Computed values

Calculations on a near-interface Si vacancy in SiO2/Si0.75Ge0.25(110) with the Si0.75Ge0.25 strained to match Si (0.8 Å into the Si0.75Ge0.25 from interface 2, at a site bonded to 1 O + 3 Si) with DFT-HSE06 (remark: one site in one model; one charge is only metastable; includes a wider rearrangement of the stack; its rebonding leaves an atom further out short of a bond; not converged with the cell's size; this method missed its lab check; includes rebonding) yield a mass-weighted distortion ΔQ (+2/0) of 20.1 amu^½ Å.

With binary-encounter-Bethe (BEB) theory on G0W0 levels//ωB97X-D3(BJ), we obtain for gaseous Ir(MeCp)(C4H6) (name: (butadiene)(methylcyclopentadienyl)iridium) (remark: not checked against measurements) a total electron-impact ionization cross section Q_ion(8 eV) of 0.206 Å², a total electron-impact ionization cross section Q_ion(10 eV) of 1.82 Å², a total electron-impact ionization cross section Q_ion(12 eV) of 3.96 Å², a total electron-impact ionization cross section Q_ion(15 eV) of 7.97 Å², a total electron-impact ionization cross section Q_ion(20 eV) of 15.3 Å² and a total electron-impact ionization cross section Q_ion(30 eV) of 25.5 Å².

Calculations on the aqueous cleavage of the Si-Ge bond of SiH(GeH3)2-GeH3 (a cluster model of SiGe) by OH⁻ with N(CH3)4⁺ (3 further explicit waters, etchant at 1 mol/L, its parts already together, associative path) with PBE0-D3(BJ)/SMD//B3LYP-D4 (remark: this method missed its lab check; no saddle was found, so a constrained structure stands in for it) yield a Gibbs energy of the Si–Ge cleavage transition state (TS2) at 25 °C measured from the reactants at infinite separation of 45.5 kJ mol⁻¹.

Calculations on the Mg_Si–B_Si pair in β-Si3N4 (charge 0, spin 1/2, about C1 symmetry) with r2SCAN on HSE06 geometries yield a total boron spin population of 0.00 electrons, a total magnesium spin population of 0.00 electrons, a total nitrogen spin population of 0.95 electrons and a total silicon spin population of 0.05 electrons.